Calculated properties

## orthorhombic GeRhSc (100) surface [Pnma, #62]
r2SCAN results
E_surf: 1.82 J/m2

## orthorhombic Ba₃Bi₅ (135) surface [Fdd2, #43]
r²SCAN+rVV10 results
E_surf: 0.54 J/m2